DFT results

compound	system	method	remark	solute segregation energy at the fracture surface, lowest-energy site of both surfaces, relative to a substitutional site in bulk Mo (negative means attraction to the surface) [eV]
antimony at the Σ11 (332)[1-10] symmetric tilt boundary of body-centered cubic Mo	one solute atom per 0.93 nm²	r2SCAN	not checked against measurements	-3.35